DFT results

Q: What does r2SCAN molecular dynamics give for a primary knock-on antimony atom in Sb2Te3 (tetradymite-type (R-3m), 6-fold Te coordination of the PKA, 140 atoms, 0 K, r2SCAN+rVV10 lattice constants, PKA direction [-1 0.39 0.61 0.14] in four-index hexagonal notation, 19° from the nearest PKA→neighbour bond vector, passing 1.0 Å from the Te atom 2.8 Å along its path)?
A: The max. PKA displacement (E_PKA = 18.8 eV) is 4.02 angstrom, the max. PKA displacement (E_PKA = 20.6 eV) is 4.27 angstrom, the max. PKA displacement (E_PKA = 24.8 eV) is 4.80 angstrom, the max. PKA displacement (E_PKA = 27.1 eV) is 5.67 angstrom and the max. PKA displacement (E_PKA = 29.7 eV) is 5.92 angstrom.

Task: estimate the r2SCAN molecular dynamics result for a primary knock-on oxygen atom in InGaZnO4 (layered, Ga/Zn-ordered, axes b < a < c, PKA bonded to 1 Ga and 3 In, 182-atom supercell, 0 K, recoil ~3° off [-100], 28° from the closest bond direction, impact parameter 1.1 Å to the In atom 2.0 Å ahead) (remark: may be off, as a trajectory didn't conserve energy well).
Answer: max. PKA displacement (E_PKA = 20.6 eV) 2.79 angstrom and max. PKA displacement (E_PKA = 22.6 eV) 2.83 angstrom

Task: estimate the r2SCAN molecular dynamics result for a primary knock-on silicon atom in Si2N2O (sinoite-type, a > b > c, 3 N + 1 O coordinated site, 200 atoms, T = 0 K, PKA direction [-0.25 0.69 1], 46° off the closest bond, passing 0.5 Å from the O atom 3.3 Å ahead).
Answer: max. PKA displacement (E_PKA = 35.7 eV) 2.81 angstrom, max. PKA displacement (E_PKA = 42.8 eV) 2.95 angstrom, max. PKA displacement (E_PKA = 46.9 eV) 3.05 angstrom and max. PKA displacement (E_PKA = 51.4 eV) 3.08 angstrom